DFT results

Calculations on a C atom (in C4H10Al; bonded to 3 H and C; one of 2 alike) of reacted AlEt3 (split into C4H10AlF (with F from the slab, on F) and C2H5 (on Si)) on β-Si3N4(0001) slab with 6.0 F and 6.0 NH per nm² on its surface (adsorption density 0.67 nm⁻²) with r2SCAN on r2SCAN+rVV10 geometries (remark: other products may be lower) yield a ground-state QTAIM charge of C of 0.07 e, a Bader atomic charge q(C) in the core-hole final state, hole charge counted of -1.06 e, a Bader electrons gained by the adsorbate upon core-hole creation (overestimates the charge transfer) of 0.09 and a spread of initial-state C 1s binding-energy shifts over like sites (maximum minus minimum) of 0.07 eV.
With HSE06 on r2SCAN geometries, we obtain for substitutional Fe on the B site at the B-core 90° Shockley partial in boron arsenide (space group F-43m, No. 216) (Burgers vector 1/6⟨112⟩, line along ⟨110⟩, glide plane (111), core structure: glide set, with the double-period reconstruction, one defect per 13.5 Å of line) (remark: the same calculation in r2SCAN missed its lab check in Si) a segregation energy to the dislocation with EF at VBM + 0.13 eV, sign chosen so that positive means attraction of 1.93 eV and a segregation energy to the dislocation with EF at VBM + 0.98 eV, sign chosen so that positive means attraction of 1.21 eV.
With DD-PBE0 on HSE06 geometries, we obtain for a defect pair of a N substitutional on O and a Nb substitutional on Zr in m-zirconia (charge +1, spin 1/2, on the O site with 3 Zr at a mean 2.09 Å, about C1 symmetry, nucleus: Zr with 6 O at 2.06 to 2.25 Å and 1 N at 2.19 Å, 2.19 Å from the atom with the most spin) (remark: hardly checked against measurements for such a metal; this charge is never the stable one; the isotropic part lacks core polarization) a ⁹¹Zr dipolar hyperfine term T (A∥ = a_iso + 2T) of -1.22 MHz.
With harmonic transition-state theory on RPBE//rev-vdW-DF2, we obtain for SiH2I2(a) → SiHI2(a) + H(a) on Si-terminated Mo3Si(110) predosed to a coverage of 8.9 Cl atoms/nm² (1.35 nm² of surface per periodic cell) (remark: the barrier may be too high, as the path starts above the reactants' lowest state; the surface itself rearranges; the layer rearranges into a higher form than its reference, and a lower one may exist) a log10(sr) at 300 °C, with sr the reactive sticking coefficient without blocking by the layer of -40.8.
With DFT-LDA, we obtain for perovskite (CaTiO3)_8 containing 6 Ca-site Ba and 6 Ti-site Zr (a single unstressed quasi-random cell) (remark: not checked against measurements; the perovskite cell's tilts and polarity may come from its cation order) a ΔE vs. 0.25 CaTiO3 (perovskite) + 0.75 BaZrO3 (perovskite) of 208.3 meV per formula unit.
Calculations on the reaction Pt(CH3)3(Cp)* → Pt(CH2)(CH3)2(Cp)* + H* on Si-terminated PtSi(011) (axes b < a < c) precovered with 2.5 H per nm² (1.58 nm² of surface per periodic cell) with harmonic transition-state theory on r2SCAN+rVV10//rev-vdW-DF2 (remark: the same calculation in rev-vdW-DF2 missed its lab check on clean surfaces' barriers; may be too fast, as any rise to the separated fragments isn't counted) yield a log10 of the forward rate constant in s⁻¹ at 200 °C of 2.1, a log10 of the forward rate constant in s⁻¹ at 300 °C of 3.7 and a log10 of the forward rate constant in s⁻¹ at 400 °C of 4.9.
With HSE, we obtain for Al on Ga's site next to a vacancy of Zn in InGaZnO4 (space group P2/m) (with its cations ordered, net spin 1 μB at charge -1 and 0 μB at charge -2) (remark: one charge is never the lowest (negative U); such values missed their lab check) a lattice relaxation energy in charge state -1, starting from the relaxed structure of charge state -2 of 0.75 eV, a mean number of phonons emitted (Huang–Rhys factor) on relaxing in charge state -1 from the charge -2 geometry of 26, a ħΩ (charge -1, -1/-2 configuration coordinate) of 22 meV, a lattice relaxation energy in charge state -2, starting from the relaxed structure of charge state -1 of 1.41 eV, a mean number of phonons emitted (Huang–Rhys factor) on relaxing in charge state -2 from the charge -1 geometry of 41 and a ħΩ (charge -2, -1/-2 configuration coordinate) of 31 meV.
With rev-vdW-DF2, we obtain for the reaction Sc(acac)3(g) + SiHCl3(g) → ScSi(s) + 9/2 C2H2(g) + 6 CO(g) + 5 H2(g) + 3 HCl(g) (acac: acetylacetonate) (remark: this method missed its lab check, putting depositions too far uphill) an electronic energy change of the reaction, ΔE of 27.18 eV, a free energy of reaction, ΔGr, at 200 °C and a partial pressure of 1 bar for each gas of 13.51 eV, a free energy of reaction, ΔGr, at 300 °C and a partial pressure of 1 bar for each gas of 11.11 eV and a free energy of reaction, ΔGr, at 400 °C and a partial pressure of 1 bar for each gas of 8.69 eV.